Simulation summary

Within PET-MAD-S 1.6+D3(BJ) (machine-learned potential), As2GeMg2P2Pb in C2 is found to have a bulk modulus of 57 GPa. Within PBEsol, Ba4Bi3O10Sb in P1 is found to have a bulk modulus of 49 GPa.